| Formula | Symmetry | Case | Theory | Remark | Result |
|---|---|---|---|---|---|
| BiAlO3 | R3m | +3% biaxial strain in the (0001) plane | PBE0@PBE | - | calculated min. direct gap 4.888 eV |
| δ-Al3Pd2 | - | - | EAM (force field) | - | volume per atom 17.7 A^3/atom |
| Cr3Hf3C4 | P-3m1 | at 5 GPa | DFT-PBEsol | - | volume per atom 12.0 A^3/atom |
| CrBr2 | P-1 | -0.5% biaxial strain in the (001) plane | PBE+D3(BJ) | doubtful | mh* (harmonic average over directions) 2.234 m0 |